First-principles data

HSE06 with spin–orbit coupling predicts that free holes in La3Au3Sb4 [I-43d] has a Seebeck coefficient at 300 K (doping 1e+18 per cm³) of 566 μV/K, a Seebeck coefficient at 300 K (doping 1e+19 per cm³) of 368 μV/K, a Seebeck coefficient at 300 K (doping 1e+20 per cm³) of 183 μV/K and a Seebeck coefficient at 300 K (doping 1e+21 per cm³) of 64 μV/K.
r2SCAN+U predicts that MnF2 [Pbcn] has a net moment of 0.0 μB/atom.
HSE06 with spin–orbit coupling gives conduction electrons in 2H-WSe2 a Seebeck coefficient at 600 K (doping 1e+18 per cm³) of -651 μV/K, a Seebeck coefficient at 600 K (doping 1e+19 per cm³) of -454 μV/K, a Seebeck coefficient at 600 K (doping 1e+20 per cm³) of -261 μV/K and a Seebeck coefficient at 600 K (doping 1e+21 per cm³) of -108 μV/K.
r²SCAN predicts that CaZrV2O8 [I-4m2] has a mean longitudinal polar phonon of 69 meV.
r²SCAN predicts that Cu2Ga2SeS3 [C2] (temp. 300 K) has a median free path (heat carriers) of 180 nm, a median speed (heat carriers) of 2.8 km/s and a median lifetime (heat carriers) of 58 ps.
r2SCAN with spin–orbit coupling gives free holes in Rb2S3 [Cmc21] a highest power factor over relaxation time (300 K) of 7.4 ×10¹⁰ W/(m K² s), a highest power factor over relaxation time (600 K) of 7.8 ×10¹⁰ W/(m K² s) and a highest power factor over relaxation time (900 K) of 6.9 ×10¹⁰ W/(m K² s).
r²SCAN predicts that Ba3B6O11(OH)2 [Pc] (temp. 300 K) has a frequency below which heat is carried (50%) of 54 cm-1 and a frequency below which heat is carried (90%) of 622 cm-1.
r2SCAN and r2SCAN+rVV10 predicts that ZnAl2Te4 [P-42m] (remark: signs depend on the cell's orientation) has an ions' part of the Pockels coefficient (r63) of -0.43 pm/V and an ions' part of the Pockels coefficient (r41) of -0.03 pm/V.
r²SCAN gives CoNi7 [Fm-3m] a rms displacement along one axis at 298 K (Co) of 0.063 Å and a rms displacement along one axis at 298 K (Ni) of 0.063 Å.
r²SCAN gives NaYP2S6 [P-1] a band edge's slope at 300 K (conduction edge at a fixed lattice) of -0.46 meV/K, a band edge's zero point shift (conduction edge at a fixed lattice) of -121 meV and a band edge's shift at 300 K (conduction edge at a fixed lattice) of -208 meV.
r²SCAN gives MgGa2Te3Se [P1] (remark: signs depend on the cell's orientation) a second-harmonic coefficient (d16) of 6.97 pm/V, a second-harmonic coefficient (d23) of -4.66 pm/V, a second-harmonic coefficient (d12) of -3.84 pm/V and a second-harmonic coefficient (d33) of 2.54 pm/V.
r²SCAN gives CaGeS2 [Pmc21] an elastic constant (C11) of 99.5 GPa, an elastic constant (C12) of 47.4 GPa, an elastic constant (C13) of 25.5 GPa, an elastic constant (C22) of 80.0 GPa, an elastic constant (C23) of 6.8 GPa and an elastic constant (C33) of 88.2 GPa.